free-standing (112) slab of tetragonal (P42/nmc) HfO2 with 8 cation layers, indexed on a 3.6 × 3.6 × 5.2 Å cell, at +1.5% biaxial strain, bare / one-shot HSE06 on r²SCAN+rVV10 orbitals and geometries (remark: not checked against measurements; it may have no barrier to the lower form; only metastable) / surface energy σ (mean of both faces, relative to the equally strained crystal) 1.64 J/m² / energy difference ΔE relative to the undeformed monoclinic (P21/c) bulk crystal 647.4 meV per cation
a free-standing (111) film of 8 cation layers cut from monoclinic (P21/c) Hf0.5Zr0.5O2, Hf and Zr in alternate planes, bare / r²SCAN on r²SCAN+rVV10 geometries (remark: not checked against measurements) / surface energy σ (mean of both faces) 1.41 J/m² / ΔE_tot w.r.t. the bulk P21/c phase 269.2 meV per cation / magnitude of the vacuum-level offset between the two faces 0.02 eV
a free-standing (110) film of 8 cation layers cut from polar orthorhombic (Pca21) ZrO2, polar axis c, at -1.5% biaxial strain, bare / one-shot HSE06 on r²SCAN+rVV10 orbitals and geometries (remark: not checked against measurements) / surface energy σ (mean of both faces, relative to the equally strained crystal) 1.60 J/m² / energy difference ΔE relative to the undeformed monoclinic (P21/c) bulk crystal 531.8 meV per cation / total energy of the uncleaved crystal at matching strain relative to that of undeformed monoclinic bulk (space group P21/c) 81.1 meV per cation